- the gas-phase dissociative ionization e⁻ + ZrMeF3 → ZrMeF2 + F⁺ + 2 e⁻: CCSD(T)//ωB97X-D3(BJ) (remark: not checked against measurements) Eth (thermochemical, 0 K) 24.22 eV
- cleavage of hydrogen from surface-bound CH2CHCC, with CHCHCC and H both staying adsorbed, on Al3Ta(110) terminated by aluminum: r2SCAN+rVV10//rev-vdW-DF2 (remark: not checked against measurements) energy of reaction with all species adsorbed separately 0.55 eV